Computed values

rhodium boride (Rh2B) [No. 62], (010)-oriented surface, film thickness 5.7 Å
functional: WC
work function: 5.0 eV

tetragonal triuranium silicide, (101)-oriented surface, film thickness 7.3 Å
functional: HSE
work function: 3.4 eV

Cu-Sn-Bi compound Cu3Sn2Bi [No. 194], (10-10)-oriented surface, film thickness 3.6 Å
functional: r²SCAN
remark: doubtful: the k-mesh, or the interpolation on it, may be too coarse
work function: 4.4 eV

V-Mo-Rh compound V3Mo2Rh [No. 123], (101)-oriented surface, film thickness 11.5 Å
functional: HISS
work function: 3.6 eV

sodium barium arsenide (Na4BaAs2) [No. 166], (10-11)-oriented surface, film thickness 12.8 Å
functional: GGA-PBEsol
work function: 2.1 eV

Sc4Pd2NiZn [R-3m], (11-20) surface, 9.2 Å film
functional: GGA-PBEsol
work function: 3.5 eV

Al (aluminum), thin (10-11)-oriented layer, thickness ~11 Å, Co replacing the outermost Al atoms
functional: BEEF-vdW
work function: 4.7 eV

V3AsN [No. 63], (110)-oriented surface, film thickness 5.9 Å
functional: optB88-vdW
work function: 3.9 eV